First-principles data

formula & symmetry & system & functional & surface energy [J/m2] \\
\hline
hexagonal Na3Bi & P63/mmc & (0001) surface, 8.4 Å film & PET-MAD-S 1.6 (machine-learned potential) & 0.4 \\